CsScF3 (space group P6_3/mmc) | r²SCAN+rVV10, from the optical spectrum | free-carrier plasma energy 2.70 eV
Mo2IrB2 (space group P4/mbm), wavelength: 633, thickness: 10 | PBEsol, from the optical spectrum | free-carrier plasma energy 3.76 eV
C15 YRh2 | r²SCAN, from the optical spectrum | free-carrier plasma energy 3.70 eV
BaPtIn2 (space group Cmcm), wavelength: 633, thickness: 10 | PBE, from the optical spectrum | free-carrier plasma energy 3.74 eV
CaZnIn (space group P6_3/mmc) | r²SCAN, from the optical spectrum | free-carrier plasma energy 5.55 eV
LuRh (space group Pm-3m) | r²SCAN, from the optical spectrum | free-carrier plasma energy 5.02 eV
SrTl (space group Pm-3m), wavelength: 633, thickness: 10 | r²SCAN, from the optical spectrum | free-carrier plasma energy 5.92 eV
YIn2Te (space group P4/mmm) | r²SCAN+rVV10, from the optical spectrum | free-carrier plasma energy 5.64 eV